crystal  space group  system  functional  remark  Mo-rich equilibrium activation enthalpy of diffusion via V_Mo, with its most stable site as the zero of energy [eV]  equilibrium activation energy for diffusion by the Mo vacancy mechanism, relative to its most stable site (Si-rich limit) [eV]
trimolybdenum silicide  Pm-3n  vanadium impurity atoms dissolved, chemical potentials bounded by the elemental phases or spontaneous vacancy formation, competing compounds not considered  RPBE on r²SCAN geometries  the same calculation in r2SCAN missed its lab check  4.82  4.42